Ga1 Ge1 Pt6 in #121, +1.6% equibiaxial strain in (001); PBEsol; calculated band gap 0.00 eV
TaNbCN in C2/m; r²SCAN; mean distance from the Ta site to its 6 nearest neighbours 2.217 Å
ordered AgI2Br0.5Cl0.5 in #6; LDA (remark: doubtful: it includes the strain energy of another functional's geometry); formation energy -0.47 eV/atom
Co2 Cu1 V1 Zr2 in #11; HSE06 (remark: doubtful: it includes the strain energy of another functional's geometry); energy relative to the C2/m order -30.12 meV/atom
C4H5N3O2 in #1, P = 8 GPa; r²SCAN+D3(BJ) (remark: doubtful); mean electron effective mass 1.96 m_e
Hf2NiAl3 in R-3m; r²SCAN; density of states within about 0.2 eV of the Fermi level 0.733 states/eV per atom; shear modulus (Hill average) 99.88 GPa; Young's modulus (Hill average) 242.5 GPa; elastic constant C11 272.2 GPa; elastic constant C12 66.29 GPa; elastic constant C13 77.39 GPa
C6H2B2F2Se4 in #2; HSE06+D3(BJ); volume 15.7 Å³/atom
B4 Ta1 W3 in #38, (100) biaxial strain, ε∥ = +3%, ε⊥ = 0; PET-MAD-S 1.6 (machine-learned potential); energy relative to the unstrained cell 35.96 meV/atom; mean in-plane stress, positive in tension 17.63 GPa
Co3 Fe3 Hf4 Mn2 in #12; MACE-MPA-0 (machine-learned potential); formation energy -0.35 eV/atom
InGaAlSb3 in Cm; PBEsol; lattice constant a 5.539 Å; lattice constant b 5.544 Å; lattice constant c 10.71 Å; density 6.030 g/cm³; mean distance to the nearest neighbour 2.735 Å
Mo2 Se6 W1 in #187, -1.5% equibiaxial strain in (0001); r²SCAN+D3(BJ); calculated smallest direct gap 1.546 eV
Ba2ZnAl in Imm2; SCAN+rVV10 (remark: doubtful: it includes the strain energy of another functional's geometry); formation energy -0.19 eV/atom
MgCdHg2Se4 in I-42m, +1% biaxial strain in the (110) plane; PBEsol; energy relative to the unstrained cell 1.213 meV/atom; mean in-plane stress, positive in tension 0.740 GPa
chalcopyrite CuBSe2; r²SCAN+D3(BJ)-ATM+SOC; volume 16.7 Å³/atom
Ir2 Pd1 Si2 in #164; r²SCAN; density of states within about 0.2 eV of the Fermi level 0.520 states/eV per atom; elastic constant C11 311.1 GPa; elastic constant C12 213.8 GPa; elastic constant C13 177.0 GPa; elastic constant C33 196.5 GPa; elastic constant C44 17.29 GPa
Al1 Cs1 F6 Hg1 in #149; PET-MAD-S 1.6 (machine-learned potential); formation energy -2.96 eV/atom
ScZrN2 in P4/mmm; r²SCAN; lattice constant a 3.216 Å; lattice constant c 4.539 Å; density 5.806 g/cm³; mean distance to the nearest neighbour 2.270 Å
Hf2C in P-3m1; r²SCAN+D3(BJ)-ATM; calculated band gap 0.00 eV
Hg1 S2 Zr1 in #166; B3PW91; calculated smallest direct gap 1.155 eV
C4H4Cl2 in #2, P = 6 GPa; PBEsol+D3; mean electron effective mass 0.76 m_e
Ag3 C6 K1 N6 Zn1 in #149; r²SCAN (remark: doubtful: it relaxed to a cell whose proportions differ from the given one's by over 8%); hole mass (harmonic mean over directions) 0.847 m_e
Fe3 Ni2 Pd3 Pt2 in #6; r²SCAN; net magnetic moment 1.25 μB/atom
C4H8N10S8 in #2; rev-vdW-DF2; calculated band gap 0.98 eV
HfCuF6 in P-3; PBEsol+DMFT; largest lasting moment of a d shell in the paramagnet 0.984 μB; largest instantaneous moment of a d shell 0.993 μB